According to RPBE, Y at the coincidence interface between Cu(111) and bcc Ta(110) (one solute atom per 0.78 nm², matched at 14:10 surface cells, rotated by 10.2°, Ta strained by 3.1% and -2.7%) (remark: the same calculation in r2SCAN missed its lab check; an idealized interface, with no sites tried inside the Ta; the conductor would break within itself first) has a free-surface minus interface segregation energy per solute atom (Rice-Wang, negative = embrittling), with the solute on the Ta fracture surface of -0.13 eV.

At the PBEsol level, Mg segregated to the coincidence interface between Ru(0001) and Si-terminated 3C-SiC(111) (one solute atom per 0.76 nm², matched at 4:3 surface cells, rotated by 30°, SiC strained by 1.4% and 1.4%) (remark: the same calculation in r2SCAN missed its lab check; an idealized interface, with no sites tried inside the SiC; includes a transfer of charge that parted faces wouldn't have) shows a Rice-Wang embrittlement energy per solute atom, signed negative for embrittlers and positive for cohesion enhancers, solute ending up on the SiC fracture surface of -1.20 eV.

According to RPBE+D4, interstitial N at the coincidence interface of Si-terminated CoSi2(111) with two sheets of graphene (one solute atom per 1.10 nm², matched at 3:7 surface cells, rotated by 10.9°, graphene strained by 0.1% and 0.1%) (remark: the same calculation in r2SCAN missed its lab check; an idealized interface, with no sites tried inside the graphene) has a Rice-Wang embrittlement energy per solute atom, signed negative for embrittlers and positive for cohesion enhancers, solute ending up on the CoSi2 fracture surface of -0.01 eV.

According to RPBE, In at the Σ13 (431)[-111] symmetric tilt grain boundary in fcc Cu (one solute atom per 0.98 nm²) (remark: only its sign in r2SCAN was checked against measurements) has a Rice-Wang change in cleavage work per impurity atom (negative when embrittling), impurity at its minimum-energy site on either cleaved surface of -0.35 eV.

At the RPBE+D4 level, Sn at the coincidence interface of Mo(110) with two sheets of graphene (one solute atom per 1.12 nm², matched at 16:22 surface cells, rotated by 6.2°, graphene strained by -0.1% and -2.6%) (remark: the same calculation in r2SCAN missed its lab check; an idealized interface, with no sites tried inside the graphene; its dispersion energy is unsure; its electronic state is unsure) shows a Rice-Wang strengthening potency per solute atom for solute remaining on graphene after fracture (negative for an embrittler) of 3.86 eV.

At the PBEsol level, Hf segregated at the Σ7 (21-30)[0001] symmetric tilt grain boundary in hcp Ru (one solute atom per 0.61 nm²) (remark: only its sign in r2SCAN was checked against measurements; the host has moments that may be an artifact) shows a Rice-Wang change in cleavage work per impurity atom (negative when embrittling), impurity at its minimum-energy site on either cleaved surface of 0.15 eV.

According to r2SCAN, tungsten at the coincidence-lattice interface of copper (111) with the tantalum-terminated (0001) face of WC-type TaN (one solute atom per 0.66 nm², matched at 4:3 surface cells, rotated by 30°, TaN strained by -0.6% and -0.6%) (remark: this method missed its lab check; an idealized interface, with no sites tried inside the TaN; the host has moments that may be an artifact; the conductor would break within itself first) has a free-surface minus interface segregation energy per solute atom (Rice-Wang, negative = embrittling), with the solute on the Cu fracture surface of 1.13 eV and a segregation-induced change in ideal work of fracture per unit area, solute ending up on the Cu fracture surface of 0.27 J m⁻².

According to RPBE, Au in bcc Mo at the Σ = 3 symmetric tilt boundary, GB plane (112), rotation axis [1-10] (one solute atom per 0.73 nm²) (remark: only its sign in r2SCAN was checked against measurements) has a Rice-Wang change in work of separation per solute atom, solute left in its as-cleaved position (negative if embrittling) of -1.38 eV.

At the PBEsol level, Zr impurity at the Σ9 (221)[1-10] symmetric tilt grain boundary in face-centered cubic Rh (one solute atom per 0.87 nm²) (remark: only its sign in r2SCAN was checked against measurements) shows a Rice-Wang change in cleavage work per impurity atom (negative when embrittling), impurity at its minimum-energy site on either cleaved surface of -0.02 eV.

According to PBEsol, Ge at the metal/ceramic-type coincidence boundary joining Cu(111) to the Si-terminated (111) face of 3C-SiC (one solute atom per 0.72 nm², matched at 13:9 surface cells, rotated by 13.9°, SiC strained by -1.4% and -1.4%) (remark: the same calculation in r2SCAN missed its lab check; an idealized interface, with no sites tried inside the SiC; the conductor would break within itself first; includes a transfer of charge that parted faces wouldn't have) has a Rice-Wang embrittlement energy per solute atom, signed negative for embrittlers and positive for cohesion enhancers, solute ending up on the SiC fracture surface of -1.24 eV.

At the RPBE level, As substituting for Si at the coincidence NiSi2–TiN interface (Si-terminated NiSi2(111), Ti-terminated TiN(111)) (one solute atom per 0.88 nm², matched at 7:12 surface cells, rotated by 10.9°, TiN strained by -2.8% and -2.8%) (remark: the same calculation in r2SCAN missed its lab check; an idealized interface, with no sites tried inside the TiN; the conductor would break within itself first) shows a Rice-Wang embrittlement energy per solute atom, signed negative for embrittlers and positive for cohesion enhancers, solute ending up on the NiSi2 fracture surface of -0.43 eV.

According to PBEsol, interstitial B at the coincidence interface of B20 CoSi(001) with O-terminated α-quartz SiO2(0001) (one solute atom per 1.54 nm², matched at 8:7 surface cells, rotated by 0°, SiO2 strained by 2.9% and 1.8%) (remark: the same calculation in r2SCAN missed its lab check; an idealized interface, with no sites tried inside the SiO2; the partner has distorted; the host has moments that may be an artifact; the interface was relaxed in a higher electronic state; the conductor would break within itself first; the fracture surfaces are metastable; the bare oxygen-rich face may have a lower form) has a Rice-Wang embrittlement energy per solute atom, signed negative for embrittlers and positive for cohesion enhancers, solute ending up on the CoSi fracture surface of 0.42 eV.

At the PBEsol level, P-segregated Rh(111)/Ti(0001) coincidence interface (one solute atom per 1.00 nm², matched at 16:13 surface cells, rotated by 13.9°, Ti strained by 1.6% and 1.6%) (remark: the same calculation in r2SCAN missed its lab check; an idealized interface, with no sites tried inside the Ti; the conductor would break within itself first) shows a free-surface minus interface segregation energy per solute atom (Rice-Wang, negative = embrittling), with the solute on the Rh fracture surface of -0.76 eV.

According to r2SCAN, Nb at the coincidence interface of Ru(0001) with Ta-terminated WC-type TaN(0001) (one solute atom per 1.01 nm², matched at 16:13 surface cells, rotated by 13.9°, TaN strained by 2.2% and 2.2%) (remark: this method missed its lab check; an idealized interface, with no sites tried inside the TaN; the host has moments that may be an artifact; the conductor would break within itself first) has a Rice-Wang embrittlement energy per solute atom, signed negative for embrittlers and positive for cohesion enhancers, solute ending up on the TaN fracture surface of 1.14 eV and a ΔW_sep/A, solute on the TaN fracture surface of 0.18 J m⁻².

According to PBEsol, Ru at the W(001)/TiN(001) coincidence interface (one solute atom per 0.80 nm², matched at 8:9 surface cells, rotated by 45°, TiN strained by -0.2% and -0.2%) (remark: the same calculation in r2SCAN missed its lab check; an idealized interface, with no sites tried inside the TiN) has a Rice-Wang embrittlement energy per solute atom, signed negative for embrittlers and positive for cohesion enhancers, solute ending up on the TiN fracture surface of 4.06 eV.

At the RPBE level, interstitial H at the metastable form of the coincidence interface of RuAl(110) with O-terminated α-quartz SiO2(0001) (one solute atom per 1.26 nm², matched at 10:6 surface cells, rotated by 0°, SiO2 strained by 1.1% and -1%) (remark: the same calculation in r2SCAN missed its lab check; an idealized interface, with no sites tried inside the SiO2; the partner has distorted; the clean interface may be only metastable; the host has moments that may be an artifact; the interface was relaxed in a higher electronic state; the fracture surfaces are metastable; the conductor would break within itself first; the bare oxygen-rich face may have a lower form) shows a Rice-Wang embrittlement energy per solute atom, signed negative for embrittlers and positive for cohesion enhancers, solute ending up on the RuAl fracture surface of -0.06 eV.

According to PBEsol, Ru substituting for Si at the coincidence interface of Si-terminated CoSi2(111) with Ru(0001) (one solute atom per 0.86 nm², matched at 7:13 surface cells, rotated by 5.2°, Ru strained by 2% and 2%) (remark: the same calculation in r2SCAN missed its lab check; an idealized interface, with no sites tried inside the Ru; the conductor would break within itself first) has a Rice-Wang embrittlement energy per solute atom, signed negative for embrittlers and positive for cohesion enhancers, solute ending up on the CoSi2 fracture surface of -0.61 eV.

According to RPBE, Ru substituting for Si at the coincidence interface of C54 TiSi2(001) with Ti-terminated TiN(111) (one solute atom per 1.38 nm², matched at 7:19 surface cells, rotated by 4.2°, TiN strained by -3.1% and -3.6%, with a the shortest axis and c the longest) (remark: the same calculation in r2SCAN missed its lab check; an idealized interface, with no sites tried inside the TiN; may depend strongly on the coverage; the host has moments that may be an artifact; the interface was relaxed in a higher electronic state; the conductor would break within itself first) has a Rice-Wang embrittlement energy per solute atom, signed negative for embrittlers and positive for cohesion enhancers, solute ending up on the TiN fracture surface of 1.23 eV.

According to PBEsol, Nb at the coincidence interface of Ru(0001) with β-Si3N4(0001) (one solute atom per 1.58 nm², matched at 25:3 surface cells, rotated by 30°, Si3N4 strained by 2.6% and 2.6%) (remark: the same calculation in r2SCAN missed its lab check; an idealized interface, with no sites tried inside the Si3N4; the fracture surfaces are metastable; includes a transfer of charge that parted faces wouldn't have) has a Rice-Wang embrittlement energy per solute atom, signed negative for embrittlers and positive for cohesion enhancers, solute ending up on the Si3N4 fracture surface of 1.66 eV.

According to r2SCAN, oxygen at the Σ5 (310)[001] symmetric tilt grain boundary in bcc tungsten (one solute atom per 0.79 nm²) (remark: only its sign was checked against measurements) has a Rice-Wang change in work of separation per solute atom, solute left in its as-cleaved position (negative if embrittling) of -2.74 eV and a solute-induced change in work of separation, without solute migration to a more stable surface site of -0.55 J m⁻².

According to r2SCAN, Ti at the coincidence interface of Ir(111) with N-terminated wurtzite AlN(000-1) (one solute atom per 0.77 nm², matched at 4:3 surface cells, rotated by 30°, AlN strained by 1% and 1%) (remark: this method missed its lab check; an idealized interface, with no sites tried inside the AlN; the fracture surfaces are metastable) has a free-surface minus interface segregation energy per solute atom (Rice-Wang, negative = embrittling), with the solute on the Ir fracture surface of -1.52 eV and a segregation-induced change in ideal work of fracture per unit area, solute ending up on the Ir fracture surface of -0.32 J m⁻².

At the PBEsol level, Pd occupying Al sites at the (211) twin boundary of θ-CuAl2 (one solute atom per 0.74 nm²) (remark: not checked against measurements) shows a Rice-Wang change in cleavage work per impurity atom (negative when embrittling), impurity at its minimum-energy site on either cleaved surface of -0.01 eV.

According to r2SCAN, Co at an Al site of the [1-10] Σ9 (221) symmetric tilt grain boundary in RuAl with the CsCl structure (one solute atom per 0.80 nm²) (remark: not checked against measurements; may not be fully relaxed; the fracture surfaces are metastable) has a Rice-Wang change in cleavage work per impurity atom (negative when embrittling), impurity at its minimum-energy site on either cleaved surface of 0.09 eV, a change in work of separation per unit area (solute at its most stable site on either fracture surface) of 0.02 J m⁻² and a surface binding energy of the solute with respect to a substitutional site in bulk RuAl, most stable site on either fracture surface, negative for binding of -0.10 eV.

According to PBEsol, P substituting for Al at the coincidence interface of RuAl(110) with Ta-terminated WC-type TaN(0001) (one solute atom per 1.51 nm², matched at 6:10 surface cells, rotated by 24.7°, TaN strained by 1.6% and -0.5%) (remark: the same calculation in r2SCAN missed its lab check; an idealized interface, with no sites tried inside the TaN; the conductor would break within itself first) has a Rice-Wang embrittlement energy per solute atom, signed negative for embrittlers and positive for cohesion enhancers, solute ending up on the TaN fracture surface of 1.90 eV.

At the r2SCAN level, Si at an Al site of the metastable coincidence interface joining the Al-terminated (001) face of θ-CuAl2 to the N-terminated (0001) face of WC-type TaN (one solute atom per 1.08 nm², matched at 3:15 surface cells, rotated by 15°, TaN strained by 0.1% and -3.7%) (remark: this method missed its lab check; an idealized interface, with no sites tried inside the TaN; the clean interface may be only metastable; a lower structure may exist; the fracture surfaces are metastable; a lower, rearranged form isn't counted; the conductor would break within itself first) shows a Rice-Wang embrittlement energy per solute atom, signed negative for embrittlers and positive for cohesion enhancers, solute ending up on the CuAl2 fracture surface of -0.05 eV and a ΔW_sep/A, solute on the CuAl2 fracture surface of -0.01 J m⁻².

According to RPBE, ruthenium at the coincidence-lattice interface of rhodium (111) with the nitrogen-terminated (0001) face of WC-type TaN (one solute atom per 1.00 nm², matched at 16:13 surface cells, rotated by 13.9°, TaN strained by 1.5% and 1.5%) (remark: the same calculation in r2SCAN missed its lab check; an idealized interface, with no sites tried inside the TaN; the fracture surfaces are metastable) has a free-surface minus interface segregation energy per solute atom (Rice-Wang, negative = embrittling), with the solute on the Rh fracture surface of -0.01 eV.

According to RPBE, B substituting for Si at the coincidence interface of tetragonal WSi2(110) with Si-terminated 3C-SiC(111) (one solute atom per 0.71 nm², matched at 4:9 surface cells, rotated by 0.2°, SiC strained by -1.7% and -2.5%) (remark: the same calculation in r2SCAN missed its lab check; an idealized interface, with no sites tried inside the SiC; includes a transfer of charge that parted faces wouldn't have) has a Rice-Wang embrittlement energy per solute atom, signed negative for embrittlers and positive for cohesion enhancers, solute ending up on the SiC fracture surface of -1.17 eV.

At the PBEsol level, sulfur at the coincidence-lattice interface of molybdenum (110) with the tantalum-terminated (0001) face of WC-type TaN (one solute atom per 1.05 nm², matched at 15:14 surface cells, rotated by 0.4°, TaN strained by 1.4% and -0.7%) (remark: the same calculation in r2SCAN missed its lab check; an idealized interface, with no sites tried inside the TaN) shows a Rice-Wang embrittlement energy per solute atom, signed negative for embrittlers and positive for cohesion enhancers, solute ending up on the TaN fracture surface of -4.24 eV.

At the PBEsol level, substitutional B on an Si site at the coincidence interface between tetragonal MoSi2(110) and N-terminated hexagonal wurtzite AlN(000-1) (one solute atom per 0.71 nm², matched at 4:9 surface cells, rotated by 0.1°, AlN strained by -2.8% and -3.1%) (remark: the same calculation in r2SCAN missed its lab check; an idealized interface, with no sites tried inside the AlN; the fracture surfaces are metastable; the conductor would break within itself first) shows a Rice-Wang embrittlement energy per solute atom, signed negative for embrittlers and positive for cohesion enhancers, solute ending up on the MoSi2 fracture surface of -0.83 eV.

At the RPBE level, Si at the coincidence boundary between Rh (111) and TiN (001) (one solute atom per 1.00 nm², matched at 16:11 surface cells, rotated by 4.3°, TiN strained by 2.4% and -0.8%) (remark: the same calculation in r2SCAN missed its lab check; an idealized interface, with no sites tried inside the TiN) shows a Rice-Wang embrittlement energy per solute atom, signed negative for embrittlers and positive for cohesion enhancers, solute ending up on the TiN fracture surface of 2.43 eV.

At the r2SCAN level, Mn-segregated Mo(110)/Ti(0001) coincidence interface (one solute atom per 1.05 nm², matched at 15:14 surface cells, rotated by 0.4°, Ti strained by 1.4% and -0.6%) (remark: this method missed its lab check; an idealized interface, with no sites tried inside the Ti; the partner has distorted; the host has moments that may be an artifact) shows a free-surface minus interface segregation energy per solute atom (Rice-Wang, negative = embrittling), with the solute on the Ti fracture surface of 0.96 eV and a segregation-induced change in ideal work of fracture per unit area, solute ending up on the Ti fracture surface of 0.15 J m⁻².

According to r2SCAN, Ge at the Σ5 (001) twist grain boundary in fcc Ir (one solute atom per 0.74 nm²) (remark: only its sign was checked against measurements) has a Rice-Wang change in cleavage work per impurity atom (negative when embrittling), impurity at its minimum-energy site on either cleaved surface of -1.90 eV and a change in work of separation per unit area (solute at its most stable site on either fracture surface) of -0.41 J m⁻².